At the HSE06+D3(BJ) level, a free-standing 2D crystal of ordered W0.6Mo0.4S1.2Se0.8 [Cm, monoclinic] (2L) shows an E_vac − E_VBM of 5.61 eV.